DFT results

[rev-vdW-DF2] SiCl3CH2CHCH2 adsorbate on NiSi2(111), Si-terminated: d_min(C–Si), adsorbate C to surface Si = 1.95 Å, longest C–C bond in the adsorbed species = 1.58 Å, intra-adsorbate C–Si bond length = 1.88 Å, intra-adsorbate Si–Cl bond length = 2.06 Å
[rev-vdW-DF2] CH2C(CH2)NC adsorbed on the Ni/Si-terminated NiSi(111) surface: d_min(C–Si), adsorbate C to surface Si = 1.84 Å, d_min(C–Ni), adsorbate C to surface Ni = 1.86 Å, d_min(N–Si), adsorbate N to surface Si = 1.90 Å, intra-adsorbate C–N bond length = 1.36 Å, r(C–C) within the adsorbate = 1.45 Å, longest C–H bond in the adsorbed species = 1.10 Å